MgIn2GeN4 [I-42m], at the lattice parameters of MgIn2SnN4 | HSE12 (remark: without LO-TO splitting) | ω_max(Γ) 658 1/cm
ordered Sc0.6Ga0.2Al0.2N [R3m], uniaxial strain ∥ [0001]: +3% | r²SCAN (remark: without LO-TO splitting) | ω_max(Γ) 752 1/cm
CaMg2N2O8 [P-3] | PBEsol (remark: without LO-TO splitting) | ω_max(Γ) 1079 1/cm
La2Mn2O3Te2 [I4/mmm], -0.8% (100) biaxial strain | HSE06 (remark: without LO-TO splitting) | ω_max(Γ) 445 1/cm